Calculated properties

compound & symmetry & case & functional & remark & surface energy per unit area [J/m2] \\
\hline
(001) perovskite yttrium scandate surface & - & 5.4 Å film & SevenNet-l3i5 (machine-learned potential) & - & 1.28 \\
(110) Co2Pd2Ni surface & I4mm, no. 107 & 7.4 Å film & HSEsol & doubtful: it includes the strain energy of another functional's geometry & 1.58 \\
(110) Ag3Cu7 surface & P4/mmm, no. 123 & 8.0 Å film & HSE06 & doubtful: it includes the strain energy of another functional's geometry & 1.10 \\
RuB2 (ruthenium diboride) & Pmmn, no. 59 & (100) face, 5.7 Å film & PBEsol & - & 2.88 \\
(100) Co3Ga2Ge2 surface & Immm, no. 71 & 9.7 Å film & SG4 & doubtful: it includes the strain energy of another functional's geometry & 1.50 \\
ScIrBi & F-43m & (110) surface, 6.8 Å film & r2SCAN & - & 1.19 \\
(010) FeBi2F8 surface & C2/m, no. 12 & 7.3 Å film & PBEsol & - & 0.38 \\
TiV2C & Cmcm & (010) surface, 13.0 Å film & r2SCAN & - & 2.66 \\
(110) SrCaGe surface & F-43m, no. 216 & 13.0 Å film & r2SCAN & - & 0.69 \\
(11-20) NbCoGe surface & P63mc, no. 186 & 4.0 Å film & LDA & doubtful: it includes the strain energy of another functional's geometry & 2.47 \\
(100) NbIr surface & Pmma, no. 51 & 6.8 Å film & rev-vdW-DF2 & doubtful: it includes the strain energy of another functional's geometry & 2.67 \\
(11-20) VTi3C3N surface & R3m, no. 160 & 4.5 Å film & HSE06 & doubtful: it includes the strain energy of another functional's geometry & 3.76 \\